Simulation summary

| compound | symmetry | case | theory | result |
|---|---|---|---|---|
| SmCoGa4 | #63 | (010)-oriented surface | RPBE | adsorption energy of O by RPBE -0.95 eV; adsorption energy of O less that of CO by RPBE -0.31 eV |
| B2 CoAl | - | (110)-oriented surface | RPBE | adsorption energy of O by RPBE -0.392 eV |